| Formula | Symmetry | Case | Functional | Remark | Result |
|---|---|---|---|---|---|
| hydroxylated α-cristobalite SiO2(101) (single silanols, 4.9 OH/nm²) | - | C atom (in C7H19HfN2O; bonded to 3 H and N; 3.9 Å above the adsorbate-free surface's top heavy atom) of the adsorbed product of the step O-Hf(NEtMe)3* + MeOH → O-Hf(NEtMe)2(OMe)* + HNEtMe (earlier: Hf(NEtMe)4 binds at O-H and loses NEtMe as HNEtMe), surface concentration Γ = 0.61 nm⁻² | r2SCAN ΔSCF on r2SCAN+rVV10 geometries | not checked against measurements; the product may have lower forms | change in C 1s binding energy from its value for C bonded to 3 H and one N in tetrakis(ethylmethylamido)hafnium(IV) vapour -0.16 eV; initial-state C 1s CLS (ref. C bound to 3 H and N in TEMAH gas) 0.19 eV; final-state term ΔE_final of the C 1s binding-energy shift from C with 3 H and one N as nearest neighbours in Hf(NEtMe)4 vapour -0.35 eV |
| pristine Si(001)(2×1) | - | band of the antisymmetric deformation of SiH3 bonded to Si (mixed with the scissor of SiH2 bonded to C and Si; 2 modes per cell) at the reacting site after the step Si2H6(g) → Si2H5* + H* (at the two atoms of one dimer (bare Si and bare C)), computational cell 2.4 nm² in area | rev-vdW-DF2 | not checked against measurements; the product may have lower forms | out-of-plane IR intensity per cell 45 km/mol |
| hydrogenated amorphous silicon carbonitride (SiCN:H) with 39% H (modelled as Si36N22C28H54) | - | one Ar atom, at one cell's lowest site, centred 2.36 Å from the nearest atom of the undisturbed glass, closest contact Ar to H 2.39 Å | PBE0-D3(BJ) on r2SCAN+rVV10 geometries | not checked against measurements; the glass is a bond-switching model | solution energy (relative to the free gas, negative if bound) -0.09 eV |
| the transition state in the aqueous cleavage of the Si-O bond of Si(OSiH3)2(CH3)-OSiH3 (a cluster model of a low-k organosilicate) by two HF | - | 3 further explicit waters, etchant at 1 mol/L, its parts already together, direct path with no adduct; at this point: Si-F forms, Si-O breaks and 5 H transfers | B3LYP-D4/C-PCM | - | Si–O(leaving group) distance 1.802 Å; imaginary frequency magnitude 317 cm⁻¹; length of the partially formed Si-F bond 1.839 Å; angle between the incoming and leaving groups at the reaction center 176 deg |
| gaseous P(vinyl)3⁺ | - | doublet, cation of: trivinylphosphine | ωB97X-D3(BJ) | - | charge on the P atom from Hirshfeld population analysis (HPA) 0.42 e; least positive Hirshfeld charge on one vinyl ligand 0.18 e; most positive Hirshfeld charge on one vinyl ligand 0.20 e; Hirshfeld Nα − Nβ for the P atom 0.53; lowest Hirshfeld spin population on one vinyl ligand 0.07; highest Hirshfeld spin population on one vinyl ligand 0.20 |
| Σ73 (11 5 0)[001] symmetric tilt grain boundary in bcc W | - | - | r2SCAN meta-GGA | this method missed its lab check | σGB (grain boundary energy) 3.051 J m-2; boundary excess volume Vxs per unit area 0.36 Å |
| monoclinic HfO2 | P21/c | N on O's site, charge +2, spin 1/2, on the O site with 3 Hf at a mean 2.08 Å, about C1 symmetry, nucleus: Hf with 6 O at 2.05 to 2.23 Å and 1 N at 2.24 Å, 2.24 Å from the atom with the most spin | PBEsol on HSE06 geometries | the isotropic part lacks core polarization | A_iso(¹⁷⁷Hf) -13.3 MHz; b(¹⁷⁷Hf) in A∥ = a + 2b -0.67 MHz |
| wet-etch step in which aqueous OH⁻ breaks the Ge-O bond of the GeO2 cluster model Ge(OH)3-OGeH3 | - | 3 extra explicit H2O, [etchant] = 1 M, associative pathway | ωB97M-V/C-PCM//B3LYP-D4 | this method missed its lab check | relative Gibbs energy of the pre-reactive complex (25 °C, separated reactants as zero) -10.2 kJ/mol; G(TS1) − G(separated reactants) for Ge–O bond formation with H transfer at 25 °C 13.3 kJ/mol; ΔG(INT) vs. separated reactants (adduct, 25 °C) -20.6 kJ/mol; ΔG(isolated reactants → transition state 2) for cleavage of the Ge–O bond at 25 °C 15.4 kJ/mol; ΔG(separated reactants → product complex) at 25 °C -1.6 kJ/mol |
| Ar–Hf pair (neutral atoms, isolated) | - | lowest electronic state found, unrestricted calculation | scalar-relativistic r2SCAN | - | ⟨S²⟩ at 0.7 Å 0.00; ⟨S²⟩ at 0.8 Å 0.00; ⟨S²⟩ at 0.9 Å 0.00; ⟨S²⟩ at 1 Å 2.01; ⟨S²⟩ at 1.1 Å 1.00; ⟨S²⟩ at 1.2 Å 1.01 |
| hfac* + N2H4* → Hhfac* + NH2NH* on Rh(111) | - | Hhfac: hexafluoroacetylacetone (enol), hfac: hexafluoroacetylacetonate | rev-vdW-DF2 | the saddle has no imaginary mode on a rigid slab | N–H distance in the transition state, breaking bond 1.84 Å; forming O-H bond distance at the TS 1.02 Å; net atomic Bader charges summed over the adsorbate in the transition state -0.89 e; zero-point energy contribution to the forward activation barrier -0.03 eV |
| rock-salt polymorph of MgO | - | (001)-oriented film, in-plane lattice constants fixed to those of NbN, space group I4/mmm | r2SCAN+rVV10 | not checked against measurements | average Mg bond length 2.130 Å; minimum first-shell bond length R_min of Mg 2.038 Å; effective coordination number of Mg 5.7; maximum displacement of magnesium atoms from their ideal sites 0.00 Å; maximum displacement of oxygen atoms from their ideal sites 0.00 Å |
| single Ni atom adsorbed on TiN(111) with a monolayer of NH in the positions the next N layer would occupy | - | - | transition-state theory on rev-vdW-DF2 | the same calculation in r2SCAN+rVV10 missed its lab check on barriers; an idealized termination; the prefactor is assumed, and may be tenfold off | site-to-site jump frequency per path along the easiest direction at 25 °C 2.3e-08 s⁻¹; site-to-site jump frequency per path along the easiest direction at 100 °C 0.00036 s⁻¹; site-to-site jump frequency per path along the easiest direction at 250 °C 25 s⁻¹; site-to-site jump frequency per path along the easiest direction at 400 °C 12000 s⁻¹ |
| Ge on P's site in free-standing monolayer phosphorene | - | - | dielectric-dependent range-separated hybrid r2SCAN | depends on the cell's size; a charge is only barely stable; such values missed their lab check | trap level Et − Ev (0/+) 0.04 eV; donor ionization energy (0/+) 2.11 eV; vacuum-referenced (+1/0) charge transition level -5.72 eV |
| wurtzite-type AlN with boron on 8.33% of the cation sites, filling adjoining basal planes sequentially | - | unstressed, Al44B4N48 simulation cell, collective (uniform) polarization switching through a layered hexagonal intermediate structure | r2SCAN meta-GGA | - | Psp (half the switching charge along c) 139.4 μC cm⁻² |
| gaseous CF3CF2CH3 | - | name: 1,1,1,2,2-pentafluoropropane | binary-encounter-Bethe (BEB) theory on Hartree-Fock orbitals with an ωB97M-V threshold | not checked against measurements; its ionization threshold is unsure | electron kinetic energy at the ionisation cross-section peak (E_peak) 116 eV |
| vacant O site in low-density amorphous InGaZnO4 (mass density 5.24 g/cm³) | - | 168-atom cell, configuration 5 | r2SCAN + transition-state theory | a learned potential made the glass; not checked against measurements; corrected for the glass's own relaxation | activation energy for defect diffusion (charge +2, 100–400 °C) 2.03 eV; common logarithm of the pre-exponential diffusion constant D₀ in cm² s⁻¹, charge state +2, 100 to 400 °C 0.3 |
| *SiH3CH2CHCH2 → *SiH2CH2CHCH2 + *H on NiSi2(111) (Si-terminated) | - | - | harmonic transition-state theory on RPBE//rev-vdW-DF2 | - | log10(kf/s⁻¹) at 200 °C 2.1; log10(kf/s⁻¹) at 300 °C 3.8; log10(kf/s⁻¹) at 400 °C 5.0; base-10 logarithm of the per-site reverse rate constant in s⁻¹ at 300 °C and unit coverages 0.9; log10 of the reaction probability per incident gas molecule at 300 °C -12.8 |
| gaseous bis(ethylcyclopentadienyl)magnesium (Mg(EtCp)2) | - | C atom (bonded to 3 H and C; one of 2 alike), gas phase, single molecule | r2SCAN ΔSCF on r2SCAN+rVV10 geometries | its lab check passed, but lacked some of these elements | carbon 1s ionisation energy referred to the vacuum level and calibrated against one measured line 290.26 eV; shift in C 1s core ionisation energy relative to carbon attached to 4 H in CH4 gas -0.58 eV; initial-state contribution to the C 1s core-level shift relative to C bonded to 4 H in gas-phase CH4 0.23 eV; screening term in ΔEB(C 1s) relative to C bound to 4 H in CH4(g) -0.81 eV |
| C–Cr pair (neutral atoms, isolated) | - | most stable electronic state found, E = 0 for the dissociated atoms | scalar-relativistic MP2 | not checked against measurements | energy relative to the separated atoms at R = 0.1 Å 10409.8 eV; energy relative to the separated atoms at R = 0.125 Å 7284.7 eV; energy relative to the separated atoms at R = 0.15 Å 5342.0 eV; energy relative to the separated atoms at R = 0.2 Å 3099.7 eV; energy relative to the separated atoms at R = 0.25 Å 1921.1 eV; energy relative to the separated atoms at R = 0.3 Å 1259.7 eV |
| the gas-phase dissociation SOCl2⁻ → SOCl + Cl⁻ | - | - | ωB97M-V//ωB97X-D3(BJ) | not checked against measurements | dissociation energy (T = 0 K) 1.02 eV |
| VSi2 | P6222 | silicon vacancy | PBEsol + dilute-defect thermodynamics with r2SCAN vibrations | the same calculation in r2SCAN missed its lab check on diffusion in compounds | log₁₀ of the thermal-equilibrium defect concentration per lattice site at 400 °C at exact stoichiometry -15.6; lg cd at thermal equilibrium, 400 °C, +0.2 at.% Si off stoichiometry, cd per lattice site -21.7; lg cd at thermal equilibrium, 400 °C, +0.2 at.% V off stoichiometry, cd per lattice site -11.5 |
| SiHBr3(ads) → SiBr3(ads) + H(ads) on the Mo(110) surface | - | - | harmonic transition-state theory on RPBE//rev-vdW-DF2 | it probably has a faster way to split; the saddle is mainly another motion than the bond's breaking; further bonds break past the saddle; the reactant is unbound in this method, so this means little | log10(kf/s⁻¹) at 200 °C 13.0; log10(kf/s⁻¹) at 300 °C 13.1; log10(kf/s⁻¹) at 400 °C 13.1 |
| C2H6 adsorbed on Ru/Si-terminated CsCl-type RuSi(110) | - | - | detailed balance with unit sticking on r2SCAN+rVV10//rev-vdW-DF2 | the same calculation in rev-vdW-DF2 missed its lab check on binding energies | desorption rate constant at 200 °C, log10(k/s⁻¹) 11.3; desorption rate constant at 300 °C, log10(k/s⁻¹) 11.7; desorption rate constant at 400 °C, log10(k/s⁻¹) 12.0 |
| clean Ru(0001) | - | band of the torsion of CH3 bonded to N (the lower in wavenumber of 2 such; 4 modes per cell) at the reacting site after the step Hf(NMe2)4 → Hf(NMe2)3* + NMe2*, computational cell 1.0 nm² in area | DFT (PBEsol) | such values missed their lab check in r2SCAN+rVV10; the product may have lower forms | harmonic band position averaged over modes with intensities as weights 338 cm⁻¹ |